SnCuCo₂ [#216], under 1.5 GPa pressure by optB86b-vdW -> net magnetic moment μ 0.59 μ_B/atom
WSiC2 [P3m1], -3% biaxial strain in the (0001) plane by PBE -> V/N 11.1 A^3/atom
V₃Ti₂HfN₆ [#12] by PET-OMAD-S (machine-learned potential) -> V/N 9.2 A^3/atom
Ga₃In₂Zr₃ [#187] by PBE -> near-Fermi-level density of states (DOS, window half-width ≈ 0.2 eV) 0.631 states/eV per atom
Al₃GaNSb₃ [#8] by PBE -> V/N 24.4 A^3/atom
Ru₂ThGe₂ [#139], ε_[110] = -0.8%, uniaxial by PET-OMat-S (machine-learned potential) -> lowest optical-branch frequency at the BZ center (negative for an imaginary mode) 82.25 cm-1
Ti₂ZrHfN₄ [#12] by SevenNet-l3i5 (machine-learned potential) (remark: without LO-TO splitting) -> maximum zone-center phonon frequency (no LO-TO splitting) 536 cm-1
CaMnAsBi [#139], biaxial ε∥ = +3%, (001) plane by PBEsol -> net magnetic moment μ 0.00 μ_B/atom